DFT results

## CuAl$_{2}$ (space group I4/mcm, #140), pair of substitutional titanium (replacing aluminum) and interstitial carbon atoms, θ phase structure, 96-site supercell, 4.03 Å apart, sharing no host neighbours, C beside 4 Al
RPBE on rescaled r2SCAN geometries results
remark: not checked against measurements; the interaction reaches far, so further shells and periodic images may matter
binding energy (positive if they attract): -0.222 eV

## the reaction CH3CHC* → CH2CHC* + H* on Ir(211)
harmonic transition-state theory on optB88-vdW//rev-vdW-DF2 results
remark: the same calculation in rev-vdW-DF2 missed its lab check on barriers
log10 of the forward rate constant in s⁻¹ (200 °C): 7.4
log10 of the forward rate constant in s⁻¹ (300 °C): 8.3
log10 of the forward rate constant in s⁻¹ (400 °C): 8.9
log10 of the backward rate constant in s⁻¹ (300 °C, per site at unit coverages): 4.0

## aqueous conversion of [Zr(HPO4)(OH)3(H2O)2]⁻ (distorted octahedral, singlet, ligand bound by 1 phosphoryl O, protonated at phosphoryl O) to [Zr(HPO4)(OH)3(H2O)]⁻ (octahedral, singlet, ligand bound by 2 phosphoryl O, protonated at phosphoryl O), balanced by liquid water; ligand, in any protonation state: phosphate
r2SCAN-D4/SMD//B3LYP-D4 with no outer waters results
remark: not checked against measurements
standard Gibbs energy change at 25 °C: 5.9 kJ/mol

## amorphous SiO$_{2}$ surface bearing 4.1 OH groups per nm², reaction CF3C2H4SH → C3H4F3S* + H* (by S-H scission, opening one of the surface's Si-O bonds), simulation cell cross-section 1.45 nm²
ωB97M-V//r2SCAN+rVV10 results
remark: r2SCAN+rVV10 missed its lab check on barriers; a lower path may exist; one patch of a glass that a learned potential made; the slab has a lower form
activation barrier (from the adsorbed state): 1.79 eV
transition-state energy (relative to the separated reactants): 0.96 eV

## the gas-phase reaction Ru(EtCp)(dmpd) + H2O → Ru(dmpd)(OH) + EtCpH, dmpd: 2,4-dimethylpentadienyl
transition-state theory on PBE0-D3(BJ) results
remark: not checked against measurements; the saddle lies below the separated products; the barrier from the reactants' complex may be much higher
log10 of the rate per molecule in s⁻¹ under 100 Pa of the co-reactant (200 °C): -16.1
log10 of the rate per molecule in s⁻¹ under 100 Pa of the co-reactant (300 °C): -12.9
log10 of the rate per molecule in s⁻¹ under 100 Pa of the co-reactant (400 °C): -10.7

## WC (space group P$\bar{6}$m2, #187), vacancy-assisted Si migration, substitutional on the W site, paired with V_W
HSE06 on r2SCAN geometries results
remark: not checked against measurements; a hybrid on so coarse a k-mesh is unreliable in a metal; activation energies built on it missed their lab check
migration barrier (within the (001) plane): 3.46 eV

## gas-phase reaction ReO3Me + NH3 → ReO3(NH2) + CH4
PBE0-D3(BJ) results
remark: not checked against measurements; the barrier from the reactants' complex may be much higher
activation enthalpy at 298 K (one step, from separated reactants): 155.5 kJ/mol
activation entropy at 298 K and 1 bar (one step, from separated reactants): -141 J/(mol K)

## Si, defect pair of a substitutional Al dopant and the Ni interstitial (Al$_\text{Si}$–Ni$_\text{i}$), charge 0, spin 1/2, about Cs symmetry, nucleus: Ni with 5 Si at 2.31 to 2.38 Å and 1 Al at 2.36 Å, part of the defect and with the most spin
DD-PBE0 on HSE06 geometries results
remark: transition-metal guests' couplings missed their lab check; much of the isotropic part may be the PAW potential's error; the orbital term is left out, and may be large
isotropic ⁶¹Ni hyperfine coupling a: 38.1 MHz